Compound  System  Method  Remark  Quadrupole coupling eQVzz/h of ⁶⁹Ga [MHz]
gallium(III) nitride  complex formed by a Fe atom occupying a Ga lattice site and an As atom occupying a N lattice site, charge +1, spin 2, about C3v symmetry, nucleus: Ga with 4 N at 1.92 to 1.98 Å, 2.85 Å from the atom with the most spin, mean of 3 alike  r2SCAN on HSE06 geometries  may be spin-contaminated; the sign means little, as η is near 1  14.3